Simulation summary

GGA-PBEsol run on Ba₂Bi (space group I4/mmm) finished: E_form = -0.83 eV/atom
TM run on Na₂BiInSe₄ (space group P2/m) (remark: doubtful: it includes the strain energy of another functional's geometry) finished: E_form = -0.81 eV/atom
r²SCAN+rVV10 run on ZrIrAs (space group Imm2) (remark: doubtful: it includes the strain energy of another functional's geometry) finished: E_form = -1.02 eV/atom
PET-MAD-S 1.6 (machine-learned potential) run on La₂PbGe₂ (space group P4/mbm) finished: E_form = -0.87 eV/atom
MACE-MPA-0 (machine-learned potential) run on BaTiO₃ (space group C2/c) finished: E_form = -3.19 eV/atom [expt.: BaTiO3 (P4mm): formation enthalpy -1659.8 kJ/mol (298 K)]
SevenNet-l3i5 (machine-learned potential) run on Cs2ZnCl2F3 (space group Cmmm) finished: E_form = -2.02 eV/atom
r²SCAN+D3(BJ)-ATM run on MgLa₂Zn (space group Fm3̄m) finished: E_form = -0.18 eV/atom
r²SCAN run on CaYSe₂ (space group P4/mmm) finished: E_form = -2.16 eV/atom